When H_N in wurtzite indium(III) nitride (q = +2, defect density 1×10²⁰ cm⁻³, without phonon-carrier scattering, orientational average) is calculated with HSE06 (partly with r²SCAN force constants) + T-matrix and Boltzmann transport (remark: the same calculation in r2SCAN missed its lab check on dopants that give free carriers; rough, as an atom is too loosely held to be harmonic), the lattice thermal conductivity at 300 K (with only the defect's mass change) is 130 W/(m K).